- Na2CoF2Cl2 (C2/m), point defect S_{Cl}, 1/8 substitution: PBEsol lattice parameter along the a axis 11.85 Å, cell parameter along the b axis 3.576 Å, unit-cell edge length c 6.430 Å, average distance from the dopant site to its 2 nearest neighbors 2.255 Å, relative change in mean atomic volume -0.586 %